First-principles data

* tetragonal Sc4Bi4Te3Se in I4mm: PET-MAD-S 1.6 (machine-learned potential) (remark: doubtful: the cell and its end members may not have kept one structure) mixing energy relative to ScBiTe and ScBiSe in the P4/nmm structure 10.63 meV per atom